Nb2SnSiAs2 (P21/m), 2 + 2 superlattice; DFT (r2SCAN); average DOS within approximately ±0.4 eV of the Fermi level: 0.281 states/eV per atom
NiCoPt4 (P4/nmm, tetragonal), periodic 2/2 multilayer; DFT-PBEsol; average DOS within approximately ±0.4 eV of the Fermi level: 1.235 states/eV per atom; spin polarization around the Fermi energy: -34.64 %; maximum spin magnetic moment on a single atom: 1.969 Bohr magnetons; μ_orb of the most magnetic element: 0.052 Bohr magnetons; Voigt–Reuss–Hill shear modulus: 105.7 GPa; Hill Young's modulus E_H: 279.6 GPa
Ni2Rh4WTa (Amm2, orthorhombic), periodic 1/1 multilayer; DFT (r2SCAN); average DOS within approximately ±0.4 eV of the Fermi level: 0.616 states/eV per atom
ordered Ta0.5Nb0.5S2 (P-3m1, trigonal), periodic 1/1 multilayer; HSE06+D3(BJ); average DOS within approximately ±0.4 eV of the Fermi level: 0.383 states/eV per atom; Voigt–Reuss–Hill shear modulus: 49.63 GPa; Hill Young's modulus E_H: 116.7 GPa; stiffness matrix element C11: 202.5 GPa; stiffness matrix element C12: 33.27 GPa; stiffness matrix element C13: 12.88 GPa
Cr2ZrSe (Cmcm, orthorhombic); DFT (r2SCAN) (remark: not the ground state; doubtful); average DOS within approximately ±0.4 eV of the Fermi level: 0.693 states/eV per atom
Rh2MnLa2 (Immm, orthorhombic); BEEF-vdW; average DOS within approximately ±0.4 eV of the Fermi level: 0.847 states/eV per atom; spin polarization around the Fermi energy: -29.89 %; maximum spin magnetic moment on a single atom: 3.626 Bohr magnetons
cubic perovskite BaNbO3 (Pm-3m); DFT (r2SCAN); average DOS within approximately ±0.4 eV of the Fermi level: 0.252 states/eV per atom
Cu3CoCd4 (P4/mmm, tetragonal); r²SCAN-L; average DOS within approximately ±0.4 eV of the Fermi level: 0.354 states/eV per atom; spin polarization around the Fermi energy: -20.15 %; maximum spin magnetic moment on a single atom: 1.470 Bohr magnetons
PtCo4W (F-43m, cubic); HISS; average DOS within approximately ±0.4 eV of the Fermi level: 0.479 states/eV per atom; spin polarization around the Fermi energy: -31.95 %; maximum spin magnetic moment on a single atom: 1.992 Bohr magnetons
TaSeS (R3m), 2 + 2 superlattice; SCAN+rVV10; average DOS within approximately ±0.4 eV of the Fermi level: 0.620 states/eV per atom
Zr6Si2BC (C2/m), 1 + 1 superlattice; DFT-PBEsol; average DOS within approximately ±0.4 eV of the Fermi level: 0.724 states/eV per atom
HfInN2 (P4/nmm), 4 + 4 superlattice; AM05; average DOS within approximately ±0.4 eV of the Fermi level: 0.202 states/eV per atom
Pt2Mo (I4/mmm, tetragonal); optB88-vdW; average DOS within approximately ±0.4 eV of the Fermi level: 0.757 states/eV per atom
Nb3Co (Pm-3n); r²SCAN+rVV10; average DOS within approximately ±0.4 eV of the Fermi level: 0.922 states/eV per atom
Ga2Al2CoFe2 (Cmm2, orthorhombic), periodic 2/2 multilayer; DFT-PBEsol (remark: doubtful: the average over energy may be far from the value at the Fermi level itself, and can even change the other way); average DOS within approximately ±0.4 eV of the Fermi level: 0.725 states/eV per atom
PbCaLi4P2H2 (C2/m, monoclinic), periodic 2/2 multilayer; DFT-PBEsol; average DOS within approximately ±0.4 eV of the Fermi level: 0.138 states/eV per atom
Pb2Ag2La (I4/mmm, tetragonal); DFT (r2SCAN); average DOS within approximately ±0.4 eV of the Fermi level: 0.317 states/eV per atom
PtPdSi (P6_3mc, hexagonal); OFR2; average DOS within approximately ±0.4 eV of the Fermi level: 0.301 states/eV per atom
InCuPt2 (I4/mmm, tetragonal); DFT (LDA); average DOS within approximately ±0.4 eV of the Fermi level: 0.287 states/eV per atom
ordered Hf0.5Zr0.5In3 (P4/nmm, tetragonal), periodic 2/2 multilayer; DFT-PBEsol; average DOS within approximately ±0.4 eV of the Fermi level: 0.308 states/eV per atom
Al4YGd (F-43m, cubic), periodic 1/1 multilayer; DFT-PBEsol; average DOS within approximately ±0.4 eV of the Fermi level: 0.556 states/eV per atom; spin polarization around the Fermi energy: -12.91 %; maximum spin magnetic moment on a single atom: 6.923 Bohr magnetons
VSb (P6/mmm, hexagonal); LAK; average DOS within approximately ±0.4 eV of the Fermi level: 0.726 states/eV per atom
NiSi2 (Fm-3m); DFT (r2SCAN); average DOS within approximately ±0.4 eV of the Fermi level: 0.269 states/eV per atom; Voigt–Reuss–Hill shear modulus: 59.60 GPa; Hill Young's modulus E_H: 159.4 GPa; stiffness matrix element C11: 207.0 GPa; stiffness matrix element C12: 141.2 GPa; stiffness matrix element C44: 88.63 GPa
Ti3Ge (Pm-3n, cubic); SCAN+rVV10; average DOS within approximately ±0.4 eV of the Fermi level: 1.329 states/eV per atom